Computed values

At the PET-MAD-S 1.6 (machine-learned potential) level, a neutral Zr-site vacancy (V(Zr)) (next to 2 In and 10 Zr) in Zr₇In (#225) (32-atom cell, In-rich) shows a formation energy of 1.80 eV.

At the r²SCAN level, a neutral Ni-on-Si antisite in orthorhombic TiNiSi (Pnma) (24-atom cell, from the pure elements) shows a formation energy of 2.34 eV.

According to MACE-MPA-0 (machine-learned potential), a neutral In-site vacancy (V(In)) (site 1 of 4) in In₄Al₂N₅As (#8) (36-atom cell, from the pure elements) has a formation energy of 1.96 eV.

According to SevenNet-0 (machine-learned potential), a neutral interstitial O atom (Oᵢ) in Hf₃Ta₂NbC₆ (#2) (24-atom cell, from the pure elements) has a formation energy of 0.17 eV.

At the r²SCAN+rVV10 level, a neutral O-site vacancy (V(O)) (site 3 of 4) in Li₃AlGa₂O₆ (#8) (36-atom cell, from the pure elements) shows a formation energy of 5.56 eV.

At the AM05 level, neutral Al on the Sn site (Al(Sn)) in YAlSn₂ (#123) (32-atom cell, from the pure elements) (remark: doubtful: it includes the strain energy of another functional's geometry) shows a formation energy of 0.31 eV.

According to r²SCAN, neutral W on the Si site (W(Si)) (next to 1 Mo, 4 Nb and 5 Si) in ordered NbW₀.₅Mo₀.₅Si₄ (#35) (36-atom cell, from the pure elements) has a formation energy of 2.81 eV.

At the r²SCAN+SOC level, a neutral interstitial C atom (Cᵢ) in Ca₄AuAg₂ (#166) (28-atom cell, from the pure elements) (remark: doubtful: it includes the strain energy of another functional's geometry) shows a formation energy of 1.93 eV.

According to GGA-PBEsol, a neutral H interstitial in MnNiCu2 (P4/mmm) (32-atom cell, from the pure elements) has a formation energy of 0.03 eV.

According to PET-OMat-S (machine-learned potential), a neutral Br-on-Tl antisite in Tl2PdBr4 (P4/mmm) (28-atom cell, from the pure elements) has a formation energy of 2.75 eV.

According to GGA-PBEsol, a neutral Cu-site vacancy (V(Cu)) in LaNi₃Cu₂ (#191) (36-atom cell, from the pure elements) has a formation energy of 0.91 eV.

According to GGA-PBEsol, neutral Pb on the Zr site (Pb(Zr)) in PbZrO₃ (#74) (30-atom cell, from the pure elements) has a formation energy of 7.89 eV.

At the PET-OMat-S (machine-learned potential) level, a neutral Hf vacancy in HfCu4Zn (F-43m) (24-atom cell, from the pure elements) shows a formation energy of 2.29 eV.

At the LDA level, a neutral Sn vacancy in Ca2La3Sn3 (P63/mcm) (32-atom cell, from the pure elements) (remark: doubtful: it includes the strain energy of another functional's geometry) shows a formation energy of 3.18 eV.

According to GAM, a neutral Ba vacancy (site 2 of 2) in Ba3MgFe2O9 (P-3m1) (30-atom cell, from the pure elements) (remark: doubtful: it includes the strain energy of another functional's geometry) has a formation energy of 7.32 eV.

According to mBEEF, a neutral W interstitial in W3MoS7Se (Pm) (24-atom cell, from the pure elements) (remark: doubtful: it includes the strain energy of another functional's geometry) has a formation energy of 4.55 eV.

At the HSE level, a neutral Fr-site vacancy (V(Fr)) in FrAsH (#12) (36-atom cell, from the pure elements) (remark: doubtful: it includes the strain energy of another functional's geometry) shows a formation energy of 1.56 eV.

At the r²SCAN level, a neutral Ti-site vacancy (V(Ti)) in TiNb₄C₄ (#87) (36-atom cell, from the pure elements) shows a formation energy of 3.74 eV.

According to SevenNet-l3i5 (machine-learned potential), a neutral Ga-site vacancy (V(Ga)) (next to 2 Ga and 6 Mn) in Mn₆Ga₅ (#194) (44-atom cell, Ga-rich) has a formation energy of 0.60 eV.

According to LDA, neutral Si on the Ge site (Si(Ge)) in GeSi₅ (#5) (48-atom cell, Ge-rich) (remark: doubtful: it includes the strain energy of another functional's geometry) has a formation energy of -0.03 eV.

According to HSE, a neutral O-site vacancy (V(O)) (next to 5 Sc and 1 Zr) in Sc₃ZrO (#8) (30-atom cell, from the pure elements) (remark: doubtful: it includes the strain energy of another functional's geometry) has a formation energy of 5.94 eV.

According to MACE-MPA-0 (machine-learned potential), a neutral Sr vacancy in Ba3SrAu4 (Im-3m) (32-atom cell, from the pure elements) has a formation energy of 1.36 eV.

At the PET-OMAD-S (machine-learned potential) level, neutral antisite tellurium on the gold sublattice in BaLaAuTe3 (Cmcm) (36-atom cell, from the pure elements) shows a formation energy of 1.05 eV.

According to SevenNet-l3i5 (machine-learned potential), a neutral W-site vacancy (V(W)) in Nb₄W₂RuCu (#166) (32-atom cell, from the pure elements) has a formation energy of 1.81 eV.

According to r²SCAN, a neutral S-site vacancy (V(S)) (site 4 of 4) in Bi₅S₇ (#12) (36-atom cell, Bi-rich) (remark: doubtful) has a formation energy of -0.07 eV.

According to HSE, a neutral O-site vacancy (V(O)) (site 3 of 6) in MgZnSn₃O₈ (#8) (26-atom cell, from the pure elements) has a formation energy of 3.94 eV.

According to r²SCAN, a neutral Co-on-P antisite (next to 9 Co) in Nb2Co12P7 (P-6) (42-atom cell, from the pure elements) (remark: doubtful: it includes the strain energy of another functional's geometry) has a formation energy of 2.55 eV.

At the TM level, a neutral Au-site vacancy (V(Au)) in La₂AuZnSi₂ (#187) (24-atom cell, from the pure elements) (remark: doubtful: it includes the strain energy of another functional's geometry) shows a formation energy of 2.05 eV.

At the SevenNet-l3i5 (machine-learned potential) level, a neutral Sr-site vacancy (V(Sr)) (next to 6 Cu, 1 Ga and 6 Sr) in Sr₄Cu₃Ga (#25) (32-atom cell, from the pure elements) shows a formation energy of 1.34 eV.

According to r²SCAN+SOC, a neutral Au-site vacancy (V(Au)) (site 3 of 3) in Sr₂Au₄ZnGe₃ (#115) (30-atom cell, from the pure elements) (remark: doubtful: it includes the strain energy of another functional's geometry) has a formation energy of 1.50 eV.

At the PET-OMat-S (machine-learned potential) level, a neutral Ru-site vacancy (V(Ru)) (site 1 of 3) in Ru₅CoAl₆ (#123) (24-atom cell, from the pure elements) shows a formation energy of 1.14 eV.

According to GGA-PBEsol, a neutral Zr-site vacancy (V(Zr)) (site 1 of 3) in Zr₈NO₃ (#12) (36-atom cell, from the pure elements) has a formation energy of 3.37 eV.